crystal; symmetry; case; method; remark; heat of formation [eV atom⁻¹]
AuAlO2; R-3m, No. 166; -; PBEsol; -; -1.9
PbSi5Ge5C; Cm; -; PBEsol; -; 0.2
ordered RuGe0.25Si0.75; R3, No. 146; -; PBE; -; -0.5
FePtNi; Imm2; -; LAK; doubtful: it includes the strain energy of another functional's geometry; -0.3
ordered In0.5Ga0.5Sb0.5As0.5; R3m, No. 160; -; r²SCAN; -; -0.2
WCrP2Cl2; P-6m2, No. 187; -; PBEsol; doubtful: it includes the strain energy of another functional's geometry; 0.0
Pb2SnTiO6; I4/m; -; r²SCAN; -; -2.1
Mn2Sb2Te5; P-3m1, No. 164; FM state; LDA; doubtful: it includes the strain energy of another functional's geometry; 0.1
BiIn3Se2Te4; Imm2, No. 44; -; PBEsol; -; -0.2
HfV3Si4; Pm, No. 6; -; PET-OMat-S (machine-learned potential); -; -0.5
ordered ReSSe0.5Te0.5; -; freestanding sheet; RPBE; doubtful: it includes the strain energy of another functional's geometry; -0.1
ordered Mg0.4Cd0.4Hg0.2S; R3m, No. 160; -; PBEsol; -; -0.8
WPdSi; Cm, No. 8; -; PET-OMAD-S (machine-learned potential); -; -0.2
Ga2AlNAs2; Cm, No. 8; -; vdW-DF-cx; -; -0.4
Rb2PbSeSO6; R-3m, No. 166; -; LAK; doubtful: it includes the strain energy of another functional's geometry; -1.6
KMgScN2; P-4m2; -; AM05; -; -1.0